Computed values

methylated amorphous SiO2 (a model of SiOCH), with 2.8 Si-CH3 and 1.4 OH per nm², (1,3-cyclohexadiene)(p-cymene)ruthenium adsorbed on a full inhibitor layer of bis(dimethylamino)dimethylsilane (bound by SiMe2(NMe2)2 + H* → SiC4H12N* + C2H7N; 0.7 per nm²), 1.45 nm² cell, gas at 10 Pa | transition-state theory on ωB97M-V//r2SCAN+rVV10 (remark: not checked against measurements; one patch of a glass that a learned potential made; the slab may have a lower form; with estimated vibrations) | log10 of the equilibrium fractional coverage by the intact molecule at 250 °C, ignoring reactions: -6.4
bare Mo(110) surface, bis(tert-butylimido)bis(dimethylamido)molybdenum adsorbed on a full inhibitor layer of butanethiol (bound by BuSH → C4H9S* + ½ H2; 5.9 per nm²), 1.54 nm² supercell, gas pressure 10 Pa | transition-state theory on r2SCAN+rVV10 (remark: not checked against measurements; with estimated vibrations) | log10 of the equilibrium fractional coverage by the intact molecule at 250 °C, ignoring reactions: -10.2
bare W(110) surface, dicarbonyl(methylcyclopentadienyl)(nitrosyl)molybdenum adsorbed on a full inhibitor layer of acetic acid (bound by AcOH → C2H3O2* + ½ H2; 7.4 per nm²), 1.48 nm² supercell, gas pressure 10 Pa | transition-state theory on optB88-vdW//r2SCAN+rVV10 (remark: not checked against measurements; with estimated vibrations) | log10 of the equilibrium fractional coverage by the intact molecule at 250 °C, ignoring reactions: -8.6
bare Ru(0001) surface, WCl5 adsorbed, 1.01 nm² supercell, gas pressure 10 Pa | transition-state theory on rev-vdW-DF2//r2SCAN+rVV10 (remark: this method missed its lab check on desorption) | log10 of the equilibrium fractional coverage by the intact molecule at 250 °C, ignoring reactions: 0.0
non-crystalline HfO2 with 6.7 surface OH groups per square nanometer, (cyclopentadienyl)tris(dimethylamido)hafnium adsorbed on a full inhibitor layer of (dimethylamino)trimethylsilane (bound by SiMe3(NMe2) + H* → SiC3H9* + C2H7N; 2.5 per nm²), less one molecule per cell,, 1.19 nm² supercell, gas pressure 10 Pa | transition-state theory on optB88-vdW//r2SCAN+rVV10 (remark: not checked against measurements; one patch of a glass that a learned potential made; with estimated vibrations) | log10 of the equilibrium fractional coverage by the intact molecule at 250 °C, ignoring reactions: -2.6
non-crystalline Al2O3 with 7.2 surface OH groups per square nanometer, MoO2Cl2 adsorbed on a full inhibitor layer of hexafluoroacetylacetone (enol) (bound by Hhfac + OH* → C5HO2F6* + H2O; 2.7 per nm²), less one molecule per cell,, 1.11 nm² supercell, gas pressure 10 Pa | transition-state theory on ωB97M-V//r2SCAN+rVV10 (remark: not checked against measurements; one patch of a glass that a learned potential made; the slab has a lower form; with estimated vibrations) | log10 of the equilibrium fractional coverage by the intact molecule at 400 °C, ignoring reactions: -10.1
bare Cu(111) surface, bis(ethylcyclopentadienyl)ruthenium adsorbed on a full inhibitor layer of 1-octanethiol (bound by OctSH → C8H17S* + ½ H2; 6.1 per nm²), less one molecule per cell,, 1.48 nm² supercell, gas pressure 10 Pa | transition-state theory on rev-vdW-DF2//r2SCAN+rVV10 (remark: not checked against measurements; with estimated vibrations) | log10 of the equilibrium fractional coverage by the intact molecule at 250 °C, ignoring reactions: -9.6
amorphous Si3N4 surface with 4.3 NH2 nm⁻² and 4.3 NH nm⁻², 1,2-ethanedithiol adsorbed, 1.16 nm² supercell, gas pressure 10 Pa | transition-state theory on HSE06-D3(BJ)//r2SCAN+rVV10 (remark: not checked against measurements; one patch of a glass that a learned potential made; the slab has a lower form) | log10 of the equilibrium fractional coverage by the intact molecule at 250 °C, ignoring reactions: -4.3
clean TiN(100), MoO2Cl2 adsorbed on a full inhibitor layer of CF3COOH (bound by CF3COOH → C2O2F3* + ½ H2; 5.6 per nm²), 1.78 nm² supercell, gas pressure 10 Pa | transition-state theory on rev-vdW-DF2//r2SCAN+rVV10 (remark: not checked against measurements; with estimated vibrations) | log10 of the equilibrium fractional coverage by the intact molecule at 400 °C, ignoring reactions: -11.8